Formula, System, Theory, Remark, "Fermi level at the -2/-3 charge-state crossover, relative to the monolayer MoS₂ VBM [eV]"
vacancy on a Mo site near the interface of amorphous HfO₂ on monolayer MoS₂, "in monolayer MoS₂, 3.1 Å from interface 2, coordinated by 6 S", TASK, one site in one model; one charge is only metastable; the carrier is trapped on other atoms nearby; not converged with the cell's size; the same calculation in HSE06 missed its lab check, 2.16